Formula & System & Theory & Isotropic elastic dipole in charge state 0 (positive for lattice expansion) [eV] \\
\hline
cubic gallium(III) arsenide & substitutional vanadium impurity at the gallium site, in its lowest form at each charge & r²SCAN & 0.8 \\